Q: What does PBE+U give for rhombohedral BiCo5O8 (space group R-3m)?
A: The formation enthalpy is -1.33 eV per atom.

Task: estimate the r²SCAN result for orthorhombic PbV5 (space group Cmmm).
Answer: V/N 14.8 Å³/atom